| Formula | Case | Functional | Remark | Result |
|---|---|---|---|---|
| methylated amorphous SiO2 with 2.8 × 10¹⁴ Si-CH3/cm² and 1.4 × 10¹⁴ OH/cm² (SiOCH model) | (benzene)(1,3-cyclohexadiene)ruthenium adsorbed, simulation cell cross-section 1.45 nm² | transition-state theory on optB88-vdW//r2SCAN+rVV10 | not checked against measurements; one patch of a glass that a learned potential made; the slab may have a lower form | Arrhenius activation energy of molecular desorption at 250 °C 0.84 eV; lg(k_des/s⁻¹), molecular desorption, T = 150 °C 8.0; lg(k_des/s⁻¹), molecular desorption, T = 250 °C 10.0; lg(k_des/s⁻¹), molecular desorption, T = 350 °C 11.2; lg(k_des/s⁻¹), molecular desorption, T = 450 °C 12.2 |
| single NH3 molecule on freestanding graphene with a pore formed by removing one six-carbon ring and capping each of the 6 edge atoms with one H | - | transition-state theory on r2SCAN+rVV10 | not checked against measurements; rough, by a factor of ten or more; no tunnelling | common logarithm of the passage rate in s⁻¹ through one opening from gas at 1 bar and 25 °C -27.0; log10(prefactor/s⁻¹) for single-pore barrier crossing from the gas (p = 1 bar, T = 25 °C) 2.7; common logarithm of the passage rate in s⁻¹ through one opening from gas at 1 bar and 400 °C -9.4; log10(prefactor/s⁻¹) for single-pore barrier crossing from the gas (p = 1 bar, T = 400 °C) 3.8 |